First-principles data

| formula | space group | functional | me* [mₑ] |
|---|---|---|---|
| Zn2TeSe | P-4m2 | HSE06 hybrid DFT | 0.12 |